Calculated properties

Task: estimate the PET-OMat-S (machine-learned potential) result for Cs substituting for Rb in Rb2PtH6 (space group Fm-3m) (1 in 16).
Answer: substitution energy 0.04 eV

Q: What does HSE give for rhombohedral LaP2Y (space group R-3m)?
A: The density of states within about 0.2 eV of the Fermi level is 0.034 states/eV per atom.

Task: estimate the vdW-DF-cx result for a 2D sheet of PbFCl-type FIPb (number of layers: 2).
Answer: cleavage energy 0.33 J/m2

Q: What does r²SCAN+SOC give for a neutral P interstitial in HfPTe (space group C2/m) (30-atom cell)?
A: The density of states within about 0.4 eV of the Fermi level is 0.236 states/eV per atom.

Task: estimate the GGA-PBEsol result for Mn4Co3Ni (space group I4/mmm).
Answer: density of states within about 0.2 eV of the Fermi level 0.867 states/eV per atom, spin polarisation near the Fermi level 62.51 %, shear modulus (Hill average) 106.2 GPa, Young's modulus (Hill average) 271.7 GPa, elastic constant C11 361.6 GPa and elastic constant C12 105.0 GPa

Q: What does GGA-PBEsol give for a neutral vacant Ge site (Va_Ge) (site 1 of 11) in orthorhombic ordered Sn0.0625Ge0.9375 (space group Amm2) (32-atom supercell, Sn-rich conditions)?
A: The formation energy is 2.11 eV.

Q: What does GGA-PBEsol give for Cu2FeAlO4 (space group P-3m1) (remark: doubtful)?
A: The elastic constant C44 is 40.55 GPa, the Poisson's ratio (Hill average) is 0.354, the longitudinal speed of sound in a polycrystal is 6.843 km/s, the transverse speed of sound in a polycrystal is 3.249 km/s and the elastic Debye temperature is 509.2 K.

Task: estimate the GGA-PBEsol result for Zn at the Cu position (Zn_Cu) (site 3 of 3) in rhombohedral Cu6Pd (space group R-3m) (substitution level 1/24).
Answer: density of states within about 0.4 eV of the Fermi level 0.304 states/eV per atom

Q: What does SevenNet-l3i5 (machine-learned potential) give for cubic Mn2NbZr (space group Fm-3m)?
A: The lowest optical phonon at the zone centre (negative if imaginary) is 103.0 cm⁻¹.

Q: What does MACE-MPA-0 (machine-learned potential) give for monoclinic As2Ga5PSb2(010) surface (space group Cm) (4.1 Å thin film)?
A: The surface energy is 0.44 J/m2.

Task: estimate the HSE result for a neutral vacant Ti site (Va_Ti) (site 3 of 3) in rhombohedral C4Ta3Ti5 (space group R3m) (supercell of 24 atoms).
Answer: density of states within about 0.4 eV of the Fermi level 0.419 states/eV per atom

Task: estimate the HSE result for hexagonal Co2Nb(10-10) surface (space group P6_3/mmc) (8.2 Å thin film) (remark: doubtful: it includes the strain energy of another functional's geometry).
Answer: surface energy 2.54 J/m2

Q: What does GGA-PBEsol give for tetragonal AgNiPt4 (space group P4/mmm)?
A: The bulk modulus is 237 GPa.

Q: What does r²SCAN give for a neutral vacant Pt site (Va_Pt) (site 1 of 4) in tetragonal Pt9Sc2Zn (space group P4/mmm) (supercell of 24 atoms)?
A: The density of states within about 0.4 eV of the Fermi level is 0.685 states/eV per atom.

Q: What does r²SCAN+SOC give for the (010) surface of MgCdZnTe3 (space group Cm) (6.7 Å film) (remark: doubtful: it includes the strain energy of another functional's geometry)?
A: The surface energy is 0.33 J/m2.

Task: estimate the SevenNet-l3i5 (machine-learned potential) result for tetragonal Cl2Cs2F4Rh(100) surface (space group I4/mmm) (10.4 Å thin film).
Answer: surface energy 0.13 J/m2